Calculated properties

Q: What does rev-vdW-DF2//r2SCAN+rVV10 give for SiMe3(OEt) adsorbed on Si(100)-(2×1), with one H on each dimer atom (non-dissociative adsorption, θ = 0.85 nm⁻²) (remark: not checked against measurements)?
A: The adsorption energy, defined as E(adsorbate/surface) − E(surface) − E(free adsorbate) is -0.40 eV.

Task: estimate the r2SCAN+rVV10//rev-vdW-DF2 result for HN(CH3)2 adsorbed on Al-terminated Al3Ti(110) (remark: the same calculation in rev-vdW-DF2 missed its lab check).
Answer: energy of adsorption (negative = exothermic) -1.23 eV and formation energy relative to CH4(g), NH3(g) and H2(g) 0.88 eV

Q: What does RPBE//rev-vdW-DF2 give for CH3OH on F/Mo(110) at an F precoverage of 7.1 atoms/nm² (slab cell with a surface area of 1.12 nm²) (remark: the same calculation in rev-vdW-DF2 missed its lab check on clean surfaces)?
A: The energy of adsorption (negative = exothermic) is -0.11 eV and the change in adsorption energy relative to the clean surface (positive = weaker binding) is 0.16 eV.

Task: estimate the r2SCAN+rVV10 result for SiH3(NMe2) adsorbed on bare bixbyite Y2O3(111) (non-dissociative adsorption, θ = 0.52 nm⁻²) (remark: not checked against measurements).
Answer: adsorption energy, defined as E(adsorbate/surface) − E(surface) − E(free adsorbate) -1.80 eV

Q: What does HSE06-D3//r2SCAN+rVV10 give for H2O2 adsorbed on the α-quartz SiO2 (0001) surface (9.7 geminal silanols nm⁻²) (non-dissociative adsorption, θ = 0.70 nm⁻²) (remark: the same calculation in r2SCAN+rVV10 missed its lab check)?
A: The adsorption energy, defined as E(adsorbate/surface) − E(surface) − E(free adsorbate) is -0.55 eV.

Q: What does RPA+rSE@PBEsol//r2SCAN+rVV10 give for AlMe2Cl adsorbed on bare 4H-SiC(11-20) (non-dissociative adsorption, θ = 0.93 nm⁻²) (remark: not checked against measurements; counts from the monomer, though the vapour can be largely dimers)?
A: The adsorption energy, defined as E(adsorbate/surface) − E(surface) − E(free adsorbate) is -3.20 eV.

Task: estimate the rev-vdW-DF2 result for AlClI2 adsorbed on Al/Sc-terminated Al3Sc(111) (remark: this method missed its lab check).
Answer: energy of adsorption (negative = exothermic) -2.32 eV and formation energy relative to Al(s), HCl(g), HI(g) and H2(g) -5.13 eV

Q: What does CCSD(T)-corrected RPA+rSE//r2SCAN+rVV10 give for SiCl4/h-BN (freestanding monolayer) (non-dissociative adsorption, θ = 0.74 nm⁻²) (remark: not checked against measurements)?
A: The adsorption energy, defined as E(adsorbate/surface) − E(surface) − E(free adsorbate) is -0.34 eV.